Simulation summary

Task: estimate the r2SCAN result for marcasite-type FeSe2 (at 8 GPa).
Answer: computed bandgap 0.78 eV
Measurements on FeSe2 (Pnnm) at ambient pressure find a band gap of 0.9 eV.

Q: What does PET-OMat-S (machine-learned potential) give for AuPN2 (I-42d)?
A: The lowest optical phonon frequency at Γ (imaginary shown as negative) is 47.87 1/cm.

Task: estimate the HSE12+SOC result for Y2NBi (P4/nmm) ((110) biaxial strain, ε = +2%).
Answer: computed bandgap 0.00 eV

Q: What does HSE12 give for Cs3Rb3Cl2Br4 (C2) (remark: doubtful)?
A: The hole effective mass (harmonic mean over directions) is 1.969 m_0.

Q: What does HSE06 give for RuCuZn2 (Fm-3m)?
A: The computed bandgap is 0.00 eV.

Q: What does PBEsol give for α-SnS (Pnma) (ε = +2% along [001], all other strain components zero) (remark: doubtful: it relaxed to a cell whose proportions differ from the given one's by over 8%)?
A: The E(ε) − E(0) is 1.230 meV per atom and the uniaxial stress (+ tensile, − compressive) is 0.809 GPa.

Q: What does SCAN give for ordered BaGa0.5Al0.5 (R3m) ((0001) biaxial strain, ε = +3%)?
A: The average DOS within approximately ±0.2 eV of the Fermi level is 0.534 states/eV per atom.

Task: estimate the LDA result for Ni2CuSn (I4/mmm) ((001) biaxial strain, ε = +2%) (remark: without LO-TO splitting).
Answer: highest optical phonon frequency at Γ 248 1/cm

Q: What does PBEsol give for Ga5N2As3 (R3m)?
A: The atomic volume is 17.9 Å3/atom.

Task: estimate the PBEsol result for Cs2MnCl5Br (I4mm) (remark: without LO-TO splitting).
Answer: highest optical phonon frequency at Γ 336 1/cm

Q: What does PET-OMat-S (machine-learned potential) give for Sc4Ti4Si3Ge (I4mm)?
A: The polycrystalline shear wave velocity is 3.569 km s⁻¹ and the Debye characteristic temperature from elastic data is 449.1 K.

Q: What does r2SCAN give for Cu2Ge3S2Se3 (R3m) (at 0.5 GPa)?
A: The atomic volume is 18.5 Å3/atom.

Task: estimate the LDA result for Ti3NbAl4 (Pm).
Answer: atomic volume 15.5 Å3/atom

Q: What does HSE06 give for PtCu3Ag2 (P-3m1)?
A: The average DOS within approximately ±0.2 eV of the Fermi level is 0.254 states/eV per atom, the arithmetic mean of the Voigt and Reuss shear moduli is 48.40 GPa, the E_Hill is 129.0 GPa, the c11 is 226.3 GPa, the c12 is 87.80 GPa and the c13 is 83.68 GPa.

Q: What does SevenNet-0 (machine-learned potential) give for MgSiF6 (R-3)?
A: The B_0 is 38 GPa.

Task: estimate the r2SCAN result for ZnN6 (C2) (+2% uniaxial deformation along [100]) (remark: doubtful: two programs disagree under PBEsol).
Answer: unit-cell edge length c 7.096 Å and d_min(N–first shell) 1.133 Å